First-principles data

AgSnGeTe3 (P21/m) by r²SCAN+rVV10 => number of 4d electrons per silver atom in filled states 9.9, centre of gravity of the occupied Ag 4d states with respect to the Fermi energy -4.35 eV, number of 5s electrons per tin atom in filled states 1.8, centre of gravity of the occupied Sn 5s states with respect to the Fermi energy -6.26 eV, number of 5p electrons per tin atom in filled states 2.0, number of 4s electrons per germanium atom in filled states 1.7
K3GaO3 (C2/m) by r2SCAN => number of 2p electrons per oxygen atom in filled states 5.2, occupied O 2p band centre relative to the VBM -0.97 eV
zirconium gold telluride Zr6AuTe2 (P-62m) by r2SCAN => number of 4d electrons per zirconium atom in filled states 3.2, centre of gravity of the occupied Zr 4d states with respect to the Fermi energy -1.97 eV, number of 5d electrons per gold atom in filled states 9.3, centre of gravity of the occupied Au 5d states with respect to the Fermi energy -5.89 eV, number of 5s electrons per tellurium atom in filled states 1.6, centre of gravity of the occupied Te 5s states with respect to the Fermi energy -13.26 eV
niobium oxide Nb3O8 (Pmma) by r2SCAN => number of 4d electrons per niobium atom in filled states 2.4, centre of gravity of the occupied Nb 4d states with respect to the Fermi energy -3.68 eV, number of 2p electrons per oxygen atom in filled states 4.8, centre of gravity of the occupied O 2p states with respect to the Fermi energy -2.34 eV
intermetallic La2AgZn4Al3 (P-4m2) by r2SCAN => number of 5d electrons per lanthanum atom in filled states 2.5, centre of gravity of the occupied La 5d states with respect to the Fermi energy -1.94 eV, number of 4f electrons per lanthanum atom in filled states 0.1, centre of gravity of the occupied La 4f states with respect to the Fermi energy -1.47 eV, number of 4d electrons per silver atom in filled states 9.8, centre of gravity of the occupied Ag 4d states with respect to the Fermi energy -4.99 eV
rubidium actinium aluminum sulfide RbAc2AlS5 (I4/mcm) by r²SCAN+rVV10 => number of 4p electrons per rubidium atom in filled states 6.0, occupied Rb 4p band centre relative to the VBM -10.05 eV, number of 3p electrons per aluminum atom in filled states 1.7, number of 6d electrons per actinium atom in filled states 1.8, number of 5f electrons per actinium atom in filled states 0.5, occupied Ac 5f band centre relative to the VBM -2.69 eV
Ag2ICl (I-42d) by r²SCAN+rVV10 => number of 4d electrons per silver atom in filled states 9.9, occupied Ag 4d band centre relative to the VBM -2.61 eV, number of 5p electrons per iodine atom in filled states 5.5, occupied I 5p band centre relative to the VBM -2.44 eV, number of 3p electrons per chlorine atom in filled states 5.6, occupied Cl 3p band centre relative to the VBM -3.59 eV
intermetallic Cu3Ag2In8 (Cmmm) by r2SCAN => number of 3d electrons per copper atom in filled states 9.7, centre of gravity of the occupied Cu 3d states with respect to the Fermi energy -3.51 eV, number of 4d electrons per silver atom in filled states 9.7, centre of gravity of the occupied Ag 4d states with respect to the Fermi energy -5.75 eV, number of 5s electrons per indium atom in filled states 1.2, centre of gravity of the occupied In 5s states with respect to the Fermi energy -5.66 eV
bismuth zirconium iridium oxide BiZrIrO6 (P-31c) by r2SCAN => number of 6s electrons per bismuth atom in filled states 1.8, centre of gravity of the occupied Bi 6s states with respect to the Fermi energy -9.06 eV, number of 6p electrons per bismuth atom in filled states 1.2, centre of gravity of the occupied Bi 6p states with respect to the Fermi energy -5.03 eV, number of 4d electrons per zirconium atom in filled states 1.7, centre of gravity of the occupied Zr 4d states with respect to the Fermi energy -4.68 eV
Ca2Ru3B5 (C2) by r2SCAN => number of 4d electrons per ruthenium atom in filled states 7.3, centre of gravity of the occupied Ru 4d states with respect to the Fermi energy -3.29 eV, number of 2p electrons per boron atom in filled states 2.5, centre of gravity of the occupied B 2p states with respect to the Fermi energy -4.12 eV
3R-NbS2 (R3m) by r²SCAN+rVV10 => number of 4d electrons per niobium atom in filled states 4.0, number of 3p electrons per sulfur atom in filled states 4.4, occupied S 3p band centre relative to the VBM -2.98 eV
yttrium tantalum rhodium antimonide YTaRh2Sb2 (Pmn21) by r2SCAN => number of 5s electrons per antimony atom in filled states 1.5, occupied Sb 5s band centre relative to the VBM -10.06 eV, number of 5p electrons per antimony atom in filled states 3.6, occupied Sb 5p band centre relative to the VBM -3.37 eV